We ran PBEsol on r2SCAN geometries on Ca substituting for Ga at the I1 intrinsic stacking fault on (0001) in GaN (P6$_3$mc) (charge state -1) (remark: not checked against measurements) and found that its dopant segregation energy at the site closest to the fault plane, taken from the side of the polar fault with the lower dopant energy, negative values meaning segregation is favored is 0.080 eV and its dopant segregation energy at the most favorable site near the fault, taken from the side of the polar fault with the lower dopant energy, negative values meaning segregation is favored is 0.004 eV.